Calculated properties

Q: What does PBEsol give for tetragonal ZrOS (P4/nmm) (temperature: 300, grain: 20)?
A: The phonon contribution to the thermal conductivity along c at 300 K (Peierls–Boltzmann equation, GGA-PBEsol) is 13.84 W/(m·K).

Q: What does PBEsol give for Mg2SiO4 (Fd-3m) (temperature: 300, grain: 20)?
A: The phonon contribution to the thermal conductivity along c at 300 K (Peierls–Boltzmann equation, GGA-PBEsol) is 30.19 W/(m·K).
Experiment gives Mg2SiO4 (forsterite, Pnma) a thermal conductivity of 3.3 W/(m K) (ceramic).

Q: What does PBEsol give for wurtzite-derived Mg₂SbN₃ (temperature: 300)?
A: The phonon contribution to the thermal conductivity along c at 300 K (Peierls–Boltzmann equation, GGA-PBEsol) is 43.35 W/(m·K).

Q: What does PBEsol give for ordered AgGaTe₁.₅S₀.₅ (C2) (temperature: 300)?
A: The phonon contribution to the thermal conductivity along c at 300 K (Peierls–Boltzmann equation, GGA-PBEsol) is 1.18 W/(m·K).

Task: estimate the PBEsol result for ordered CuIn₀.₅Al₀.₅Te₂ (I4̄) (temperature: 300).
Answer: phonon contribution to the thermal conductivity along c at 300 K (Peierls–Boltzmann equation, GGA-PBEsol) 7.82 W/(m·K)

Task: estimate the PBEsol result for wurtzite CdS (temperature: 300).
Answer: phonon contribution to the thermal conductivity along c at 300 K (Peierls–Boltzmann equation, GGA-PBEsol) 13.40 W/(m·K)
Experiment gives it a thermal conductivity of 0.2 W/(cm K), or 20 W/(m K) (wurtzite, along c).

Q: What does PBEsol give for Ba2CaUO6 (P21/c) (temperature: 300)?
A: The phonon contribution to the thermal conductivity along c at 300 K (Peierls–Boltzmann equation, GGA-PBEsol) is 1.66 W/(m·K).

Q: What does PBEsol give for ordered In₀.₁₂₅Al₀.₈₇₅Sb (F4̄3m) (temperature: 300)?
A: The phonon contribution to the thermal conductivity along c at 300 K (Peierls–Boltzmann equation, GGA-PBEsol) is 20.49 W/(m·K).